First-principles data

Compound & Symmetry & Case & Method & Remark & Result \\
\hline
Al2CuNaSe4 & I-4, #82 & - & HSE06 & - & volume per atom 24.2 Å^3/atom \\
Mg2CdZn3Se6 & P3m1 & - & LDA & - & formation energy -0.69 eV per atom \\
Ga7N2P2As3 & R3m, #160 & - & PBEsol & - & volume per atom 18.6 Å^3/atom \\
NbV3C2N2 & Pmm2, #25 & - & PBEsol & - & density of states within about 0.2 eV of the Fermi energy 0.663 states/eV per atom; electron spin polarization in an energy window around E_F 1.77 %; polycrystalline shear modulus in the Voigt-Reuss-Hill approximation 186.1 GPa; polycrystalline Young's modulus (Hill) 467.1 GPa; maximum atom-resolved spin moment 0.071 μB; ν (Hill average) 0.255 \\
NbTaTiC3 & P-3m1, #164 & - & HSE06 & - & min. optical phonon freq. at Γ (imag. as negative) 80.88 cm⁻¹ \\
VZrHf2N2 & Pm, #6 & - & revTPSS & - & density of states within about 0.2 eV of the Fermi energy 0.478 states/eV per atom \\
ThK2Br6 & P-31m, #162 & uniaxial [11-20] strain of +1% & PET-OMat-S+D3(BJ) (machine-learned potential) & without LO-TO splitting & maximum zone-center phonon frequency (no LO-TO splitting) 175 cm⁻¹ \\
Al3GaInP5 & Imm2, #44 & under biaxial strain of -0.5% in the (001) plane & GFN1-xTB (tight binding) & - & total energy per atom referenced to zero strain 0.337 meV atom⁻¹; half-trace of the in-plane stress tensor (compression negative) -0.482 GPa \\
SnTa4C2P & P-6m2, #187 & - & HSE06 & - & bulk modulus K 218 GPa \\
LaLi3Sb2 & P-3m1, #164 & - & PBEsol & doubtful: the gap is so narrow that the bands may be crossed or inverted & calculated VBM–CBM gap 0.08 eV \\
ZnCo2ScGe2 & P-3m1, #164 & - & r2SCAN & - & formation energy -0.35 eV per atom \\
ZnPb6Se7 & I4/mmm, #139 & - & r2SCAN & - & formation energy -0.62 eV per atom \\